Relaxed structures from a DFT study of interstitial Li at the Si core of the Frank partial of vacancy type in SiC (P63mc)

They can include metastable forms and reference structures, such as a clean host or a free molecule. Learned potentials proposed many of the starting structures, and made any amorphous part.

The defect in the perfect supercell (C384LiSi384), relaxed in r2SCAN:
769
Lattice="15.992 -20.1532 0 15.992 20.1532 0 0 0 12.3107" pbc="T T T"
C 15.99 -18.265 0.002
C 17.771 -15.719 0.01
Si 15.987 -15.102 0.009
C 10.66 -13.226 0
C 15.991 -13.221 0.001
C 21.323 -13.226 0.001
Si 14.212 -12.59 0.001
Si 19.549 -12.59 0.002
C 8.885 -10.701 -0.001
Si 10.661 -10.076 -0.001
Si 15.992 -10.073 -0.001
Si 21.325 -10.075 -0.001
C 10.662 -8.188 0
C 15.992 -8.187 0
C 21.323 -8.188 0
Si 7.109 -7.56 0
Si 12.438 -7.557 0
Si 17.769 -7.556 0
Si 23.099 -7.557 0
C 7.108 -5.665 0.002
C 12.438 -5.663 0.002
C 17.768 -5.662 0.002
C 23.098 -5.663 0.001
Si 5.333 -5.045 0.002
Si 10.662 -5.04 0.002
Si 15.992 -5.038 0.001
Si 21.321 -5.039 0.001
Si 26.65 -5.042 0.001
C 5.335 -3.155 0.002
C 10.663 -3.151 0.001
C 15.992 -3.15 0.001
C 21.322 -3.15 0
C 26.651 -3.152 0
Si 3.562 -2.535 0.005
Si 8.888 -2.521 0.001
Si 14.216 -2.519 0
Si 19.545 -2.519 0
Si 24.873 -2.52 0
C 3.571 -0.636 0.009
C 8.888 -0.626 -0.001
C 14.216 -0.625 -0.001
C 30.19 -0.636 0.002
Si 5.349 -0.003 0.003
Si 10.665 -0.001 -0.001
Si 15.993 -0.001 -0.001
Si 26.648 -0.001 -0.001
C 5.333 1.886 0.002
C 10.663 1.887 0.001
C 15.992 1.888 0
C 21.321 1.888 -0.001
C 26.646 1.887 0
Si 7.114 2.52 0.002
Si 12.44 2.519 0.001
Si 17.768 2.519 0
Si 23.096 2.519 0
Si 28.414 2.522 0.005
C 7.107 4.413 0.003
C 12.438 4.413 0.002
C 17.768 4.413 0.001
C 23.097 4.413 0.002
C 28.426 4.415 0.003
Si 5.334 5.041 0.004
Si 10.662 5.037 0.002
Si 15.991 5.037 0.001
Si 21.32 5.037 0.001
Si 26.646 5.04 0.002
C 10.662 6.926 0.001
C 15.992 6.925 0.001
C 21.322 6.926 0
Si 8.886 7.558 0.001
Si 14.215 7.556 0
Si 19.545 7.556 0
Si 24.874 7.558 0
C 8.885 9.452 -0.001
C 14.216 9.451 -0.001
C 19.547 9.451 -0.001
Si 10.662 10.075 -0.001
Si 15.993 10.073 -0.001
Si 21.323 10.074 -0.001
C 10.661 11.963 0
C 15.992 11.963 0
C 21.323 11.963 0
Si 12.437 12.592 0
Si 17.769 12.591 0
C 12.436 14.488 0.002
C 17.768 14.489 0.002
Si 15.99 15.107 0.002
C 15.991 17.003 0.001
Si 14.205 17.618 0.001
Si 17.804 -17.584 0.059
Si 15.958 20.099 0.055
Si 15.096 -17.631 1.548
C 15.101 -15.74 1.542
Si 13.321 -15.112 1.542
C 13.326 -13.226 1.539
C 18.659 -13.219 1.542
Si 11.547 -12.594 1.539
Si 16.881 -12.589 1.541
C 11.551 -10.701 1.537
C 16.881 -10.698 1.538
C 22.212 -10.7 1.538
Si 7.996 -10.078 1.538
Si 13.326 -10.075 1.538
Si 18.659 -10.073 1.538
C 7.997 -8.19 1.539
C 13.327 -8.188 1.539
C 18.657 -8.187 1.539
C 23.988 -8.189 1.539
Si 9.773 -7.558 1.539
Si 15.103 -7.556 1.539
Si 20.434 -7.556 1.539
Si 25.764 -7.559 1.539
C 9.773 -5.664 1.541
C 15.103 -5.662 1.54
C 20.433 -5.662 1.54
C 25.763 -5.664 1.54
Si 7.997 -5.041 1.541
Si 13.327 -5.039 1.54
Si 18.656 -5.038 1.54
Si 23.986 -5.04 1.54
C 2.667 -3.156 1.541
C 7.999 -3.152 1.54
C 13.328 -3.15 1.54
C 18.657 -3.15 1.539
C 23.987 -3.151 1.539
C 29.315 -3.155 1.541
Si 6.224 -2.523 1.541
Si 11.552 -2.52 1.54
Si 16.88 -2.519 1.539
Si 22.209 -2.519 1.539
Si 27.537 -2.523 1.539
C 6.227 -0.627 1.54
C 11.552 -0.625 1.538
C 16.881 -0.625 1.538
C 22.21 -0.625 1.537
C 27.537 -0.627 1.538
Si 2.672 -0.004 1.542
Si 8.004 -0.001 1.539
Si 13.329 -0.001 1.538
Si 18.657 -0.001 1.538
Si 23.985 -0.001 1.537
Si 29.306 -0.003 1.545
C 7.999 1.887 1.54
C 13.328 1.888 1.539
C 18.657 1.888 1.538
C 23.985 1.887 1.538
C 29.317 1.886 1.536
Si 4.457 2.522 1.547
Si 9.777 2.519 1.54
Si 15.104 2.519 1.539
Si 20.432 2.519 1.539
Si 25.758 2.519 1.54
C 4.443 4.415 1.543
C 9.773 4.413 1.541
C 15.103 4.413 1.54
C 20.433 4.413 1.54
C 25.762 4.414 1.541
Si 7.998 5.039 1.542
Si 13.327 5.037 1.54
Si 18.656 5.037 1.54
Si 23.984 5.038 1.54
C 7.997 6.926 1.54
C 13.327 6.926 1.54
C 18.657 6.926 1.539
C 23.987 6.926 1.539
Si 6.221 7.559 1.54
Si 11.551 7.557 1.539
Si 16.88 7.556 1.539
Si 22.21 7.557 1.539
C 11.55 9.451 1.538
C 16.881 9.451 1.538
C 22.212 9.451 1.538
Si 7.997 10.076 1.538
Si 13.327 10.074 1.538
Si 18.658 10.073 1.538
C 13.326 11.963 1.539
C 18.657 11.963 1.539
Si 15.103 12.591 1.539
Si 20.435 12.592 1.539
C 15.101 14.488 1.541
C 20.434 14.487 1.541
Si 13.323 15.108 1.542
Si 18.658 15.106 1.542
Si 16.883 17.618 1.546
Si 18.664 -15.1 1.553
C 0.895 -0.636 1.552
C 2.678 1.887 1.555
C 15.994 -18.267 3.077
Si 17.771 -17.63 3.088
C 17.768 -15.737 3.082
Si 15.991 -15.111 3.082
C 10.661 -13.227 3.078
C 15.992 -13.226 3.078
C 21.324 -13.225 3.079
Si 14.214 -12.593 3.078
Si 19.549 -12.589 3.08
C 8.885 -10.702 3.076
C 14.216 -10.7 3.076
C 19.547 -10.698 3.077
Si 10.662 -10.077 3.077
Si 15.992 -10.074 3.077
Si 21.325 -10.075 3.077
C 10.662 -8.189 3.078
C 15.992 -8.187 3.078
C 21.323 -8.188 3.078
Si 7.108 -7.56 3.078
Si 12.438 -7.557 3.078
Si 17.769 -7.556 3.078
Si 23.099 -7.557 3.078
C 7.108 -5.664 3.08
C 12.438 -5.663 3.079
C 17.768 -5.662 3.079
C 23.098 -5.663 3.079
Si 5.332 -5.043 3.08
Si 10.662 -5.04 3.079
Si 15.992 -5.038 3.079
Si 21.321 -5.039 3.079
Si 26.65 -5.042 3.079
C 5.333 -3.152 3.079
C 10.663 -3.151 3.079
C 15.992 -3.15 3.078
C 21.322 -3.15 3.078
C 26.651 -3.152 3.078
Si 3.558 -2.524 3.08
Si 8.888 -2.521 3.079
Si 14.216 -2.519 3.078
Si 19.545 -2.519 3.078
Si 24.873 -2.52 3.077
C 3.558 -0.627 3.075
C 8.889 -0.626 3.077
C 14.216 -0.625 3.077
C 19.546 -0.625 3.076
C 24.874 -0.625 3.076
C 30.207 -0.627 3.075
Si 5.338 -0.002 3.078
Si 10.666 -0.001 3.077
Si 15.993 -0.001 3.077
Si 21.321 -0.001 3.076
Si 26.648 -0.001 3.077
C 5.338 1.887 3.081
C 10.664 1.887 3.078
C 15.992 1.888 3.078
C 21.321 1.888 3.077
C 26.651 1.888 3.076
Si 7.115 2.519 3.08
Si 12.441 2.519 3.078
Si 17.768 2.519 3.078
Si 23.096 2.519 3.077
Si 28.425 2.52 3.079
C 7.108 4.414 3.081
C 12.438 4.413 3.079
C 17.768 4.413 3.079
C 23.097 4.413 3.079
C 28.428 4.413 3.08
Si 5.335 5.041 3.082
Si 10.662 5.037 3.08
Si 15.991 5.037 3.079
Si 21.32 5.037 3.079
Si 26.649 5.039 3.08
C 10.662 6.926 3.079
C 15.992 6.925 3.078
C 21.322 6.926 3.078
Si 8.886 7.558 3.078
Si 14.215 7.556 3.078
Si 19.545 7.556 3.078
Si 24.875 7.557 3.078
C 8.885 9.452 3.076
C 14.216 9.451 3.077
C 19.546 9.451 3.076
Si 10.662 10.075 3.077
Si 15.992 10.073 3.077
Si 21.323 10.074 3.077
C 10.661 11.963 3.078
C 15.992 11.963 3.078
C 21.323 11.963 3.078
Si 12.437 12.592 3.078
Si 17.769 12.591 3.078
C 12.436 14.487 3.08
C 17.767 14.487 3.08
Si 15.99 15.107 3.081
C 15.99 16.997 3.08
Si 14.213 17.628 3.078
Si 15.99 20.15 3.085
Si 15.1 -17.632 4.616
C 15.102 -15.739 4.62
Si 13.323 -15.113 4.619
Si 18.66 -15.11 4.62
C 13.326 -13.227 4.617
C 18.658 -13.224 4.617
Si 11.548 -12.595 4.616
Si 16.881 -12.592 4.617
C 11.551 -10.701 4.615
C 16.882 -10.7 4.615
C 22.213 -10.7 4.615
Si 7.996 -10.078 4.615
Si 13.327 -10.076 4.615
Si 18.658 -10.073 4.615
C 7.997 -8.19 4.617
C 13.327 -8.188 4.617
C 18.657 -8.187 4.617
C 23.988 -8.189 4.616
Si 9.773 -7.558 4.617
Si 15.103 -7.556 4.617
Si 20.434 -7.556 4.617
Si 25.764 -7.559 4.617
C 9.773 -5.664 4.618
C 15.103 -5.662 4.618
C 20.433 -5.662 4.618
C 25.763 -5.664 4.618
Si 7.997 -5.041 4.618
Si 13.327 -5.039 4.618
Si 18.656 -5.038 4.618
Si 23.986 -5.04 4.618
C 2.666 -3.153 4.617
C 7.998 -3.152 4.617
C 13.328 -3.15 4.617
C 18.657 -3.15 4.617
C 23.986 -3.151 4.616
C 29.317 -3.153 4.616
Si 6.223 -2.522 4.617
Si 11.552 -2.52 4.617
Si 16.88 -2.519 4.617
Si 22.209 -2.519 4.616
Si 27.538 -2.522 4.616
C 0.892 -0.628 4.613
C 6.223 -0.627 4.615
C 11.553 -0.625 4.615
C 16.881 -0.625 4.615
C 22.21 -0.625 4.615
C 27.541 -0.626 4.613
Si 2.669 -0.002 4.614
Si 8.002 -0.002 4.616
Si 13.329 -0.001 4.616
Si 18.657 -0.001 4.615
Si 23.985 -0.001 4.615
Si 29.314 -0.002 4.613
C 2.669 1.887 4.616
C 8.001 1.887 4.617
C 13.328 1.888 4.617
C 18.657 1.888 4.616
C 23.986 1.888 4.615
C 29.318 1.887 4.615
Si 4.448 2.521 4.617
Si 9.778 2.519 4.617
Si 15.104 2.519 4.617
Si 20.432 2.519 4.616
Si 25.761 2.519 4.615
C 4.442 4.415 4.62
C 9.773 4.413 4.619
C 15.103 4.413 4.618
C 20.433 4.413 4.618
C 25.763 4.413 4.618
Si 7.999 5.039 4.619
Si 13.327 5.037 4.618
Si 18.656 5.037 4.618
Si 23.985 5.038 4.618
C 7.997 6.927 4.618
C 13.327 6.925 4.617
C 18.657 6.925 4.617
C 23.987 6.926 4.617
Si 6.222 7.56 4.617
Si 11.55 7.556 4.617
Si 16.88 7.556 4.617
Si 22.21 7.556 4.617
C 11.55 9.451 4.615
C 16.881 9.451 4.615
C 22.212 9.451 4.615
Si 7.998 10.076 4.616
Si 13.327 10.073 4.616
Si 18.658 10.073 4.615
C 13.326 11.962 4.616
C 18.658 11.962 4.616
Si 15.102 12.591 4.617
Si 20.435 12.592 4.617
C 15.101 14.486 4.618
C 20.434 14.488 4.619
Si 13.324 15.11 4.618
Si 18.657 15.109 4.618
Si 16.881 17.628 4.616
Si 17.771 -17.63 6.145
Si 15.99 20.15 6.141
C 15.994 -18.267 6.155
C 17.768 -15.737 6.158
Si 15.991 -15.111 6.156
C 10.661 -13.227 6.155
C 15.992 -13.226 6.156
C 21.324 -13.225 6.156
Si 14.214 -12.593 6.155
Si 19.549 -12.589 6.154
C 8.885 -10.702 6.154
C 14.216 -10.7 6.154
C 19.547 -10.698 6.154
Si 10.662 -10.077 6.154
Si 15.992 -10.074 6.154
Si 21.325 -10.075 6.154
C 10.662 -8.189 6.155
C 15.992 -8.187 6.155
C 21.323 -8.188 6.155
Si 7.108 -7.56 6.155
Si 12.438 -7.557 6.155
Si 17.769 -7.555 6.155
Si 23.099 -7.557 6.155
C 7.108 -5.664 6.157
C 12.438 -5.663 6.157
C 17.768 -5.662 6.157
C 23.098 -5.663 6.157
Si 5.332 -5.043 6.157
Si 10.662 -5.04 6.157
Si 15.992 -5.038 6.157
Si 21.321 -5.039 6.156
Si 26.65 -5.042 6.156
C 5.333 -3.152 6.156
C 10.663 -3.151 6.156
C 15.992 -3.15 6.156
C 21.322 -3.15 6.155
C 26.651 -3.152 6.154
Si 3.558 -2.524 6.153
Si 8.888 -2.521 6.156
Si 14.216 -2.519 6.156
Si 19.545 -2.519 6.155
Si 24.873 -2.52 6.154
C 3.558 -0.627 6.152
C 8.889 -0.626 6.154
C 14.216 -0.625 6.154
C 19.546 -0.625 6.154
C 24.874 -0.625 6.153
C 30.207 -0.627 6.151
Si 5.338 -0.002 6.152
Si 10.666 -0.001 6.154
Si 15.993 -0.001 6.154
Si 21.321 -0.001 6.154
Si 26.648 -0.001 6.151
C 5.337 1.887 6.153
C 10.663 1.887 6.156
C 15.992 1.888 6.155
C 21.321 1.888 6.154
C 26.651 1.888 6.154
Si 7.115 2.519 6.155
Si 12.44 2.519 6.156
Si 17.768 2.519 6.155
Si 23.096 2.519 6.154
Si 28.425 2.52 6.153
C 7.108 4.414 6.158
C 12.438 4.413 6.157
C 17.768 4.413 6.157
C 23.097 4.413 6.156
C 28.428 4.413 6.158
Si 5.335 5.041 6.156
Si 10.662 5.037 6.157
Si 15.991 5.037 6.157
Si 21.32 5.037 6.156
Si 26.649 5.039 6.157
C 10.662 6.926 6.156
C 15.992 6.925 6.156
C 21.322 6.926 6.155
Si 8.886 7.558 6.156
Si 14.215 7.556 6.156
Si 19.545 7.556 6.155
Si 24.875 7.557 6.155
C 8.885 9.452 6.154
C 14.216 9.45 6.154
C 19.546 9.451 6.154
Si 10.662 10.075 6.154
Si 15.992 10.073 6.154
Si 21.323 10.074 6.154
C 10.661 11.963 6.155
C 15.992 11.963 6.155
C 21.323 11.963 6.155
Si 12.437 12.592 6.155
Si 17.769 12.591 6.155
C 12.436 14.488 6.156
C 17.767 14.487 6.157
Si 15.99 15.107 6.155
C 15.99 16.997 6.153
Si 14.213 17.628 6.153
Si 15.095 -17.631 7.685
C 15.102 -15.74 7.698
Si 13.321 -15.112 7.695
Si 18.664 -15.099 7.686
C 13.326 -13.226 7.694
C 18.659 -13.219 7.693
Si 11.547 -12.594 7.694
Si 16.881 -12.589 7.692
C 11.551 -10.701 7.693
C 16.881 -10.698 7.692
C 22.212 -10.7 7.693
Si 7.996 -10.078 7.693
Si 13.327 -10.075 7.692
Si 18.659 -10.073 7.693
C 7.997 -8.19 7.694
C 13.327 -8.188 7.694
C 18.657 -8.187 7.694
C 23.988 -8.189 7.694
Si 9.773 -7.558 7.694
Si 15.103 -7.556 7.694
Si 20.434 -7.556 7.694
Si 25.764 -7.559 7.694
C 9.773 -5.664 7.696
C 15.103 -5.662 7.696
C 20.433 -5.662 7.696
C 25.763 -5.664 7.695
Si 7.997 -5.041 7.696
Si 13.327 -5.039 7.695
Si 18.656 -5.038 7.695
Si 23.986 -5.04 7.695
C 2.667 -3.156 7.692
C 7.998 -3.152 7.695
C 13.327 -3.15 7.695
C 18.657 -3.15 7.694
C 23.986 -3.151 7.694
C 29.315 -3.155 7.691
Si 6.224 -2.523 7.693
Si 11.552 -2.52 7.695
Si 16.88 -2.519 7.694
Si 22.209 -2.519 7.694
Si 27.537 -2.523 7.692
C 0.895 -0.637 7.673
C 6.226 -0.627 7.689
C 11.552 -0.625 7.693
C 16.881 -0.625 7.693
C 22.21 -0.625 7.692
C 27.537 -0.627 7.689
Si 2.672 -0.004 7.686
Si 8.004 -0.002 7.692
Si 13.329 -0.001 7.693
Si 18.657 -0.001 7.693
Si 23.985 -0.001 7.692
Si 29.306 -0.003 7.682
C 2.677 1.887 7.678
C 7.998 1.887 7.695
C 13.328 1.888 7.695
C 18.657 1.888 7.694
C 23.985 1.887 7.692
C 29.316 1.886 7.694
Si 4.457 2.523 7.688
Si 9.777 2.519 7.695
Si 15.104 2.519 7.695
Si 20.432 2.519 7.694
Si 25.758 2.519 7.691
C 4.443 4.416 7.696
C 9.773 4.413 7.697
C 15.103 4.413 7.696
C 20.433 4.413 7.695
C 25.762 4.413 7.695
Si 7.998 5.039 7.696
Si 13.327 5.037 7.696
Si 18.656 5.037 7.695
Si 23.984 5.038 7.695
C 7.996 6.926 7.695
C 13.327 6.926 7.695
C 18.657 6.925 7.695
C 23.987 6.926 7.694
Si 6.221 7.56 7.695
Si 11.551 7.556 7.695
Si 16.88 7.556 7.694
Si 22.21 7.557 7.694
C 11.55 9.451 7.693
C 16.881 9.451 7.693
C 22.212 9.451 7.693
Si 7.997 10.076 7.693
Si 13.327 10.074 7.693
Si 18.658 10.073 7.693
C 13.326 11.963 7.694
C 18.658 11.963 7.694
Si 15.103 12.591 7.694
Si 20.435 12.592 7.694
C 15.102 14.488 7.696
C 20.434 14.487 7.696
Si 13.323 15.108 7.694
Si 18.658 15.106 7.694
Si 16.883 17.618 7.686
C 15.99 -18.265 9.228
Si 17.804 -17.583 9.175
C 17.771 -15.719 9.231
Si 15.987 -15.102 9.23
C 10.659 -13.226 9.233
C 15.991 -13.221 9.233
C 21.323 -13.226 9.234
Si 14.212 -12.59 9.232
Si 19.549 -12.589 9.233
C 8.885 -10.701 9.232
C 14.216 -10.699 9.231
C 19.547 -10.698 9.232
Si 10.661 -10.076 9.232
Si 15.992 -10.073 9.232
Si 21.325 -10.075 9.232
C 10.662 -8.188 9.233
C 15.992 -8.187 9.233
C 21.323 -8.188 9.233
Si 7.109 -7.56 9.233
Si 12.438 -7.557 9.233
Si 17.769 -7.555 9.233
Si 23.099 -7.557 9.233
C 7.109 -5.665 9.235
C 12.438 -5.663 9.235
C 17.768 -5.662 9.235
C 23.098 -5.663 9.234
Si 5.333 -5.045 9.234
Si 10.662 -5.04 9.235
Si 15.992 -5.038 9.234
Si 21.321 -5.039 9.234
Si 26.65 -5.042 9.234
C 5.335 -3.155 9.233
C 10.663 -3.151 9.234
C 15.992 -3.15 9.233
C 21.322 -3.15 9.233
C 26.651 -3.152 9.232
Si 3.562 -2.535 9.227
Si 8.888 -2.521 9.233
Si 14.216 -2.519 9.233
Si 19.545 -2.519 9.233
Si 24.873 -2.521 9.232
C 3.571 -0.637 9.218
C 8.888 -0.626 9.231
C 14.216 -0.625 9.232
C 19.546 -0.625 9.232
C 24.875 -0.626 9.231
C 30.191 -0.636 9.223
Si 5.349 -0.003 9.226
Si 10.665 -0.001 9.232
Si 15.993 -0.001 9.232
Si 21.321 -0.001 9.232
Si 26.648 -0.001 9.229
C 5.332 1.886 9.232
C 10.663 1.887 9.234
C 15.992 1.888 9.233
C 21.321 1.888 9.232
C 26.646 1.887 9.23
Si 7.114 2.52 9.234
Si 12.44 2.519 9.234
Si 17.768 2.519 9.233
Si 23.096 2.519 9.232
Si 28.414 2.522 9.226
C 7.107 4.413 9.236
C 12.438 4.413 9.235
C 17.768 4.413 9.234
C 23.097 4.413 9.234
C 28.426 4.415 9.235
Si 5.334 5.041 9.234
Si 10.662 5.037 9.235
Si 15.991 5.037 9.234
Si 21.32 5.037 9.234
Si 26.646 5.04 9.234
C 10.662 6.926 9.234
C 15.992 6.925 9.233
C 21.322 6.926 9.233
Si 8.886 7.558 9.234
Si 14.215 7.556 9.233
Si 19.545 7.556 9.233
Si 24.874 7.558 9.233
C 8.885 9.452 9.232
C 14.216 9.451 9.232
C 19.546 9.451 9.232
Si 10.662 10.075 9.232
Si 15.993 10.073 9.232
Si 21.323 10.074 9.232
C 10.661 11.963 9.233
C 15.992 11.963 9.233
C 21.323 11.963 9.233
Si 12.437 12.592 9.233
Si 17.769 12.591 9.233
C 12.436 14.487 9.234
C 17.768 14.488 9.235
Si 15.99 15.107 9.234
C 15.99 17.003 9.232
Si 14.206 17.618 9.23
Si 15.958 20.099 9.17
Li 16.881 -18.895 10.769
Si 15.033 -17.584 10.772
C 15.094 -15.719 10.775
Si 13.311 -15.1 10.774
Si 18.664 -15.102 10.775
C 13.323 -13.22 10.772
C 18.658 -13.221 10.773
Si 11.544 -12.591 10.772
Si 16.881 -12.589 10.772
C 11.549 -10.699 10.77
C 16.881 -10.698 10.77
C 22.212 -10.701 10.771
Si 7.996 -10.078 10.771
Si 13.326 -10.074 10.771
Si 18.659 -10.073 10.771
C 7.997 -8.19 10.772
C 13.327 -8.187 10.772
C 18.657 -8.187 10.772
C 23.988 -8.189 10.772
Si 9.773 -7.558 10.772
Si 15.103 -7.556 10.772
Si 20.434 -7.556 10.772
Si 25.764 -7.559 10.772
C 9.773 -5.664 10.774
C 15.103 -5.662 10.773
C 20.433 -5.662 10.773
C 25.763 -5.664 10.773
Si 7.998 -5.042 10.774
Si 13.327 -5.039 10.773
Si 18.656 -5.038 10.773
Si 23.986 -5.04 10.773
C 2.667 -3.15 10.772
C 7.998 -3.152 10.773
C 13.327 -3.15 10.773
C 18.657 -3.15 10.772
C 23.987 -3.151 10.772
C 29.314 -3.156 10.771
Si 6.224 -2.524 10.772
Si 11.552 -2.52 10.772
Si 16.88 -2.519 10.772
Si 22.209 -2.519 10.771
Si 27.536 -2.523 10.771
C 0.891 -0.631 10.767
C 6.224 -0.627 10.77
C 11.552 -0.625 10.771
C 16.881 -0.625 10.771
C 22.21 -0.625 10.77
C 27.54 -0.626 10.769
Si 2.737 -0.054 10.769
Si 8.004 -0.002 10.771
Si 13.329 -0.001 10.771
Si 18.657 -0.001 10.771
Si 23.985 -0.001 10.77
Si 29.31 -0.004 10.768
C 2.67 1.888 10.771
C 7.998 1.887 10.773
C 13.328 1.888 10.772
C 18.657 1.888 10.771
C 23.985 1.888 10.771
C 29.296 1.888 10.77
Si 4.457 2.522 10.773
Si 9.777 2.519 10.773
Si 15.104 2.519 10.772
Si 20.433 2.519 10.771
Si 25.758 2.52 10.771
C 4.441 4.413 10.775
C 9.773 4.413 10.774
C 15.103 4.413 10.773
C 20.433 4.413 10.773
C 25.762 4.414 10.774
Si 7.998 5.039 10.774
Si 13.327 5.037 10.774
Si 18.656 5.037 10.773
Si 23.984 5.038 10.773
C 7.996 6.926 10.773
C 13.327 6.926 10.773
C 18.657 6.926 10.772
C 23.987 6.926 10.772
Si 6.221 7.559 10.773
Si 11.551 7.557 10.772
Si 16.88 7.556 10.772
Si 22.21 7.557 10.772
C 11.55 9.451 10.771
C 16.881 9.451 10.771
C 22.212 9.451 10.771
Si 7.997 10.076 10.771
Si 13.327 10.074 10.771
Si 18.658 10.073 10.771
C 13.326 11.963 10.772
C 18.657 11.963 10.772
Si 15.103 12.591 10.772
Si 20.435 12.592 10.772
C 15.102 14.489 10.774
C 20.434 14.488 10.774
Si 13.322 15.106 10.773
Si 18.658 15.107 10.774
Si 16.881 17.618 10.771
C 14.216 -10.699 12.309
C 19.547 -10.698 12.309
C 19.546 -0.625 12.309
C 24.875 -0.626 12.308
Si 21.321 -0.001 12.309
